Simulation summary

* amorphous InGaZnO4 (a-InGaZnO4), O atom (bonded to 2 In, 1 Ga and 1 Zn; 3.39 Å from the defect) at interstitial H (charge +1; as a hydroxyl; nearest metals In at 2.5 Å, In at 2.7 Å, In at 2.7 Å, Ga at 2.7 Å and Ga at 2.8 Å): HSE06 on r2SCAN geometries (remark: such values missed their lab check; a learned potential made the glass) oxygen-17 quadrupolar coupling C_Q 1.69 MHz